Computed values

Formula; System; Functional; Result
interstitial C atom in the subsurface layers of the Ni/Si-terminated NiSi(111) slab; axes b < a < c, 1.3 C atoms/nm², most stable site 2.15 to 4.3 Å deep; rev-vdW-DF2; "height of the carbon atom over the uppermost atoms of the pristine surface -2.82 Å; nearest-neighbor C–Si distance 1.85 Å; nearest-neighbor C–Ni distance 1.96 Å; Bader effective charge of C -1.93 e"
transition state for C penetration into the Pd(100) surface; carbon coverage 1.6 nm⁻², connecting the most favorable sites at most 2.15 Å and 2.15–4.3 Å beneath the surface; rev-vdW-DF2; "height of the carbon atom over the uppermost atoms of the pristine surface -2.44 Å; nearest-neighbor C–Pd distance 1.86 Å; Bader effective charge of C -0.22 e"